First-principles data

## ZnSiP2 (zinc silicon phosphide) (Pmn2_1)
PBE+U results
remark: doubtful: it includes the strain energy of another functional's geometry
energy relative to the I-42d order: 75.23 meV/atom